formula, symmetry, system, method, remark, result, experiment
Mo3B2, P4/mbm, -, PBE, -, lattice constant a 6.020 Å; lattice constant c 3.158 Å, "a = 6, c = 3.1 Å (tetragonal)"
BiGe11Si12, "P1, no. 1", -, r²SCAN+rVV10, -, calculated widest gap near the Fermi level 0.226 eV; calculated gap between filled and empty levels 0.000 eV, -
pyrite-type NiS2, Pa-3, "P substituting for S, 1 in 16", PBEsol, -, density of states within about 0.4 eV of the Fermi level 0.686 states/eV per atom, -
potassium (K), -, "(0001)-oriented film, around 8 angstroms thick, outermost potassium swapped out for cesium", r²SCAN+D3(BJ), -, calculated band gap 0.00 eV, -
(11-20)-oriented B2NP surface, "P3m1, no. 156", 8.7 Å thin film, r2SCAN, doubtful: it includes the strain energy of another functional's geometry, surface energy -0.10 J/m2, -
AsBaLi2MgO8P, "P3, no. 143", -, PBEsol, -, electron effective mass 0.61 m_e, -
VNbO4, P-421m, -, MACE-MPA-0 (machine-learned potential), -, shear modulus (Hill average) 80.15 GPa; Young's modulus (Hill average) 210.2 GPa; elastic constant C11 235.5 GPa; elastic constant C12 154.5 GPa; elastic constant C13 139.0 GPa; elastic constant C33 356.4 GPa, -
BiO6PbSb, "P312, no. 149", "neutral Sb_i defect, calculated in a cell of 27 atoms", r2SCAN, -, largest spin moment on one atom 0.071 μB, -